Simulation summary

According to LDA, Zr₃SeS (space group Cmcm) (remark: doubtful: it includes the strain energy of another functional's geometry) has an energy of mixing from Zr3Se2 and Zr3S2 in the I4/mmm structure of 19.34 meV/atom.
At the r²SCAN level, Zr₆Se₃S (space group Amm2) shows an energy of mixing from Zr3Se2 and Zr3S2 in the I4/mmm structure of 8.538 meV/atom.